Within HISS+SOC, a nanosheet of Hf$_2$ZrS$_4$Se$_2$ (Cm) (layer number N = 1) (remark: doubtful) is found to have an electron effective mass of 0.42 m_0.